First-principles data

| crystal | symmetry | method | remark | enthalpy of formation [eV atom⁻¹] | measured |
|---|---|---|---|---|---|
| strontium hafnium oxide | Cmcm, #63 | DFT (r2SCAN) | - | -3.5 | SrHfO3 (monoclinic): formation enthalpy = -1783.6 kJ/mol (298 K) |
| AlLiIrZr | F-43m, #216 | DFT (PBEsol) | - | -0.7 | - |
| LaMo2Ge2C | P4/mmm | PET-OMAD-S (machine-learned potential) | - | -0.4 | - |
| B7N6As | R3m, #160 | rSCAN | doubtful: it includes the strain energy of another functional's geometry | -0.9 | - |
| NbTa5N6 | P-62m, #189 | DFT (PBEsol) | - | -1.3 | - |
| Au6Sb3Te2Se | Cm, #8 | DFT (r2SCAN) | - | 0.0 | - |
| V3Cu4 | P6/mmm | hybrid DFT (HSE06) | - | 0.3 | - |
| GaZn2Ag4 | Cmmm, #65 | hybrid DFT (HSE06) | - | 0.0 | - |
| Ti5Ta3 | P4/mmm, #123 | r2SCAN+D3(BJ)+SOC | - | 0.1 | - |
| CuMo | Pmma, #51 | DFT (PBEsol) | - | 0.2 | - |
| Ti2Pt2SnSi | P-4m2 | LAK | - | -0.9 | - |
| Mg3Sr2O5 | Immm, #71 | SevenNet-0 (machine-learned potential) | - | -2.6 | - |
| HgPb2STe2 | Imm2, #44 | MACE-MPA-0 (machine-learned potential) | - | -0.3 | - |
| In3Na2Br5 | C2/m, #12 | mBEEF | doubtful: it includes the strain energy of another functional's geometry | -1.2 | - |
| AuTa | P4/nmm, #129 | DFT (r2SCAN) | - | -0.1 | - |
| In2LuRbI6 | R3, #146 | hybrid DFT (HSE06) | - | -1.2 | - |
| Mg3Er | Fm-3m | DFT (PBEsol) | - | -0.1 | - |
| ordered BeZn1.5Cd0.5SeSTe | P1, #1 | DFT (PBEsol) | - | -0.6 | - |
| AuAsO2 | P21/m, #11 | DFT (PBEsol) | - | -0.6 | - |
| V2CuRuNi2Ga2 | C222 | PET-OMat-S (machine-learned potential) | - | -0.2 | - |
| GaIn6Sb7 | R3m, #160 | DFT (r2SCAN) | - | -0.2 | - |
| ordered Hf0.5Ti0.5Te3 | Pm, #6 | rVV10 | - | -0.5 | - |
| Mg3Cu2Rh | P4/mmm, #123 | hybrid DFT (HSE06) | - | -0.3 | - |
| Zn3BeO4 | P-4m2, #115 | r2SCAN+D3(BJ) | - | -1.9 | - |